With r²SCAN+rVV10, we obtain for a 4-atom In cluster on bare Ge(100), with buckled dimers (p(2×2)) (lowest heaped or upright form) (remark: may include a change of the surface itself) a shortest In-In internuclear distance in the cluster of 2.85 angstrom, a shortest adsorbate–Ge(surface) distance of 2.64 angstrom, a net Bader charge of the cluster of 0.83 e, a Hirshfeld-partitioned net spin moment on the supported cluster of 0.0 Bohr magnetons and an adhesion energy from a single-point free-cluster reference at the supported geometry (positive if bound) of 5.48 eV.
Calculations on In_6/TaC(100) (clean surface) (lowest-energy 3D or upright configuration) with r²SCAN+rVV10 yield a shortest In-In internuclear distance in the cluster of 2.98 angstrom, a shortest adsorbate–C(surface) distance of 2.38 angstrom, a net Bader charge of the cluster of 0.66 e, a Hirshfeld-partitioned net spin moment on the supported cluster of 0.0 Bohr magnetons and an adhesion energy from a single-point free-cluster reference at the supported geometry (positive if bound) of 8.43 eV.